monoclinic Sr$_3$Ca$_3$Pt$_3$Ag$_2$Au (C2) by DFT-LDA (remark: doubtful: it includes the strain energy of another functional's geometry) -> ΔH$_{mix}$ relative to SrCaPtAu (Amm2) and SrCaPtAg (Amm2) -1.133 meV atom⁻¹